{"formula": "w-Al₀.₇₅Sc₀.₂₅N with mutually compensating cation and nitrogen vacancies (4.17% and 4.17% of the respective sublattices)", "case": "zero external stress, random alloy modelled by one Al₃₄Sc₁₂N₄₆ SQS", "xc": "r2SCAN+rVV10", "mean basal-plane Born effective charge of Al (⊥ c) [e]": 2.58, "mean Z*zz of Al (z ∥ c) [e]": 2.65, "mean basal-plane Born effective charge of Sc (⊥ c) [e]": 3.00, "mean Z*zz of Sc (z ∥ c) [e]": 3.30, "mean basal-plane Born effective charge of N (⊥ c) [e]": -2.69, "mean Z*zz of N (z ∥ c) [e]": -2.82}
{"formula": "Ir(cyclo[CH2CH2CHCHCH2CHCHCH]) adsorbed on Al/Ir-terminated IrAl(110)", "xc": "r2SCAN+rVV10//rev-vdW-DF2", "remark": "the same calculation in rev-vdW-DF2 missed its lab check", "formation energy, ΔE_form, using solid Ir, CH₄ gas and H₂ gas as references [eV]": 8.32}
{"formula": "aqueous conversion of [Pb(CH2N5)(H2O)4]⁺ (roughly square pyramidal, singlet, ligand bound by 1 ring N) to [Pb(CH3N5)(OH)(H2O)]⁺ (trigonal pyramidal, singlet, ligand bound by 1 ring N, protonated at ring N)", "case": "balanced by liquid water; ligand, in any protonation state: 5-aminotetrazolate", "xc": "PBE0-D3(BJ)/SMD//B3LYP-D4 with no outer waters", "remark": "not checked against measurements", "standard Gibbs free energy change at 25 °C [kJ mol⁻¹]": 2.5}
{"formula": "interstitial O near the a-Al₂O₃/a-InGa₃Zn₂O₈ interface", "case": "0.9 Å into the amorphous InGa3Zn2O8 from interface 2, bonded to 1 Al + 1 In + 1 O at charge +2, bonded to 1 Ga + 1 In + 1 Zn at charge -2, Fermi level at the VBM of amorphous InGa3Zn2O8, against O2 molecules", "xc": "HSE", "remark": "one site in one model; not checked against measurements", "E_f (q = +1) [eV]": 0.46, "E_f (q = 0) [eV]": 1.08}
{"formula": "c-In₂O₃", "case": "Ni_In, charge -1, spin 1, on the In site with 6 O at a mean 2.18 Å, about S6 symmetry, nucleus: In with 6 O at 2.11 to 2.25 Å, 3.81 Å from the atom with the most spin, mean of 6 alike", "xc": "DD-PBE0 on HSE06 geometries", "NQCC of ¹¹⁵In [MHz]": 136, "atomic spin population (Voronoi partitioning) [electrons]": 0.002}
{"formula": "La/Ta co-substituted Hf₀.₅Zr₀.₅O₂ (monoclinic, P21/c) with cation fractions of 6.25% and 6.25%, respectively", "case": "polar-phase (001) in-plane lattice, ε∥ = -2%, this phase in its lowest-energy epitaxial orientation, single quasirandom Hf₁₄Zr₁₄La₂Ta₂O₆₄ supercell", "xc": "DFT-LDA", "remark": "not checked against measurements", "⟨ε^S⟩, static relative permittivity": 18.9, "out-of-plane static dielectric constant (constant strain, long axis parallel to the film normal, twofold axis perpendicular to it)": 15.9, "one third of the trace of the optical dielectric tensor": 5.24, "smallest principal static relative permittivity, strain-clamped": 15.7, "intermediate principal static dielectric constant at constant strain": 19.7, "maximum principal value of the clamped static dielectric tensor (constant strain)": 21.2}
{"formula": "cubic Pd", "sg": "No. 225", "case": "Cl at a vacancy trap site, chlorine with 12 Pd in its first coordination shell", "xc": "r²SCAN", "remark": "not checked against measurements; run without spin, though r2SCAN would give the crystal moments", "Eb of interstitial Cl to the vacancy (no ZPE, Eb > 0 for attraction) [eV]": 3.08, "interstitial Cl–vacancy binding energy including zero-point energy (positive = attractive) [eV]": 3.12}
{"formula": "one Ru adatom on the Ir(111) surface biaxially compressed by 1.5%", "xc": "RPBE", "remark": "the same calculation in r2SCAN+rVV10 missed its lab check on metal adatoms", "ΔE_ads from the free atom (negative = exothermic) [eV]": -4.182}
{"formula": "atomic H adsorbed on Si0.5Ge0.5(100)-(2×1), with one Cl on each dimer atom", "case": "coverage 0.82 per nm²", "xc": "r2SCAN+rVV10", "remark": "not checked against measurements; one random arrangement of the alloy; a bond of the surface opens", "ΔE_ads (negative means binding) [eV]": -1.52, "Ead referenced to 0.5 H₂ [eV]": 0.81}
{"formula": "cubic CeO₂", "sg": "No. 225", "case": "cubic fluorite, shear plane (111), shear direction [11-2], all other σij = 0", "xc": "RPBE", "remark": "past the first instability in r2SCAN", "Cauchy shear stress at 21% shear strain [GPa]": 9.96, "Cauchy shear stress at 24.5% shear strain [GPa]": 9.76, "Cauchy shear stress at 28% shear strain [GPa]": 7.52}
{"formula": "bare NiSi(010), in the setting Pnma, whose b is the shortest axis", "case": "C atom (in C2H5; bonded to 2 H and C, and to Si of the surface; one of 2 alike) of reacted GaEt3 (split into C2H5Ga (on Ni) and 2 × C2H5 (on Si)), coverage 0.89 per nm²", "xc": "RPBE ΔSCF on r2SCAN+rVV10 geometries", "remark": "its lab check passed, but had no case like this; the thin slab distorts; the surface is metastable, as it has a lower form; other products may be lower", "carbon 1s electron binding energy below the Fermi level after calibration against a single experimental peak [eV]": 283.78}
{"formula": "AlF adsorbed on Rh(211)", "case": "slab area 1.07 × 10⁻¹⁴ cm² per cell", "xc": "rev-vdW-DF2", "remark": "the surface itself rearranges", "eΦ at an adsorbate coverage of 16.9 per nm² [eV]": 5.20, "average net Bader charge on each adsorbate at 16.9 nm^-2 [e]": 1.25}